Hf2Sn [I4/mcm] by DFT (LDA) → density of states within about 0.2 eV of the Fermi level 0.368 states/eV per atom